| formula | space group | functional | total energy per atom referenced to the zinc-blende (B3) structure [meV atom⁻¹] |
|---|---|---|---|
| rock-salt MgS | Fm-3m | DFT (LDA) | -86.45 |